DFT results

Crystal; Case; Theory; Remark; Energy change on moving the solute from a substitutional site in bulk Cu to the most stable segregation site [eV]
Co at the Cu(111)/TiN(111) coincidence interface with N-terminated TiN; interfacial solute density of one atom per 0.66 nm², 4:3 surface cells in coincidence at 30°, TiN side strained by -2.4% and -2.4%; RPBE; "not checked against measurements; an idealized interface, with no sites tried inside the TiN"; -0.31
Zn segregated at the Σ9 (221)[1-10] symmetric tilt grain boundary in fcc Cu; 1 solute atom per 0.77 nm²; RPBE; the same calculation in r2SCAN missed its lab check; -0.05